| Compound | Space group | System | Functional | q$_{min}$ (lowest stable charge state) [e] |
|---|---|---|---|---|
| InAlP2 | P-4m2 | Re on In's site | DFT-HSE06 | -1 |